DFT results

Q: What does DFT (PBEsol) give for Cd3PdGa3Sn2 (P-62m)?
A: The formation enthalpy is -0.09 eV per atom.

Task: estimate the DFT (LDA) result for Al2Ga6S3Se5 (P3m1).
Answer: calculated band gap 1.08 eV

Q: What does BEEF-vdW give for AsBrCa3Cl2 (P4/mmm)?
A: The bulk modulus B_0 is 35 GPa.

Q: What does hybrid DFT (HSE06) give for SnTe2 (I4/mcm)?
A: The calculated band gap is 0.00 eV.

Q: What does DFT (PBEsol) give for Ga4Mn5Zn (P4/mmm)?
A: The lattice parameter along the a axis is 2.678 angstrom, the length of lattice vector c is 17.77 angstrom, the density ρ is 8.066 g/cm^3, the average nearest-neighbor distance is 2.593 angstrom, the shortest Zn–neighbor distance in the first coordination shell is 2.600 angstrom and the maximum first-shell bond length around zinc is 2.678 angstrom.

Q: What does DFT (r2SCAN) give for CaFeN2Sr (C2/m)?
A: The electron band mass is 1.13 m_0.

Q: What does HSE12s give for Cu2SnTe3 (Imm2) (under 1 GPa) (remark: doubtful)?
A: The calculated band gap is 0.35 eV.

Q: What does PET-MAD-S 1.6 (machine-learned potential) give for InMgSbSn (P4mm) (uniaxial [001] strain of +1.5%)?
A: The strain energy is 0.108 meV per atom and the uniaxial normal stress (compression negative) is 0.126 GPa.

Task: estimate the PET-OMat-S (machine-learned potential) result for AsBaCdNa (P4/nmm).
Answer: formation enthalpy -0.43 eV per atom

Task: estimate the hybrid DFT (HSE06) result for AsGa2In2Sb3 (R-3m) (uniaxial [0001] strain of -1.5%).
Answer: calculated band gap 0.00 eV

Task: estimate the PBEsol+SOC result for Be8HfZr3 (Fmmm).
Answer: V/N 13.2 Å^3/atom

Task: estimate the DFT (LDA) result for C6H12CuN2O8 (P-1).
Answer: maximum atom-resolved spin moment 0.538 Bohr magnetons

Q: What does r2SCAN+rVV10 give for Ge2PtSr (R-3m)?
A: The near-Fermi-level density of states (DOS, window half-width ≈ 0.2 eV) is 0.292 states/eV per atom and the average Fermi velocity is 7.593 10⁵ m/s.

Q: What does TASK give for Cd5CuO6 (P31m)?
A: The near-Fermi-level density of states (DOS, window half-width ≈ 0.4 eV) is 0.225 states/eV per atom, the spin polarization around the Fermi energy is -92.51 % and the maximum atom-resolved spin moment is 0.690 Bohr magnetons.

Task: estimate the DFT (PBEsol) result for Al8C2OS7 (Cm) (biaxially strained by -1.5% in the (010) plane).
Answer: m_h* (harmonic average over directions) 1.048 m_0, strain energy 2.854 meV per atom and direction-averaged in-plane stress σ_ip (positive for tension) -1.636 GPa

Task: estimate the rev-vdW-DF2 result for 1T-tantalum ditelluride (P-3m1).
Answer: near-Fermi-level density of states (DOS, window half-width ≈ 0.2 eV) 0.614 states/eV per atom and average Fermi velocity 5.053 10⁵ m/s

Q: What does DFT (r2SCAN) give for Ga7P5Sb2 (R3m) (remark: doubtful: the gap is so narrow that the bands may be crossed or inverted)?
A: The calculated lowest direct bandgap is 0.115 eV.

Q: What does DFT (r2SCAN) give for IrNb2O8W (Imm2)?
A: The near-Fermi-level density of states (DOS, window half-width ≈ 0.4 eV) is 0.394 states/eV per atom.

Q: What does DFT (PBEsol) give for FeGaMnW (F-43m)?
A: The near-Fermi-level density of states (DOS, window half-width ≈ 0.2 eV) is 0.156 states/eV per atom, the average Fermi velocity is 3.082 10⁵ m/s, the Voigt–Reuss–Hill shear modulus is 135.1 GPa, the Hill Young's modulus E_H is 347.6 GPa, the elastic constant C11 is 429.8 GPa and the elastic constant C12 is 192.7 GPa.

Task: estimate the DFT (PBEsol) result for Cd3Mg2Se4Te (Imm2).
Answer: m_h* (harmonic average over directions) 0.466 m_0, Voigt–Reuss–Hill shear modulus 14.86 GPa, Hill Young's modulus E_H 40.34 GPa, ν (Hill average) 0.357 and aggregate compressional wave velocity V_P 3.713 km s⁻¹

Q: What does HISS give for PbTaY (P4/nmm) (cell parameters taken from YTaGe)?
A: The near-Fermi-level density of states (DOS, window half-width ≈ 0.2 eV) is 0.633 states/eV per atom.

Q: What does hybrid DFT (HSE06) give for AuGaS2 (P42/m)?
A: The bulk modulus B_0 is 9 GPa.

Task: estimate the hybrid DFT (HSE06) result for Na2CrO4 (disodium chromate) (R-3) (biaxially strained by +1% in the (0001) plane).
Answer: calculated band gap 4.42 eV

Task: estimate the r2SCAN+rVV10 result for GaIn4N4Sb (R3m).
Answer: near-Fermi-level density of states (DOS, window half-width ≈ 0.2 eV) 0.126 states/eV per atom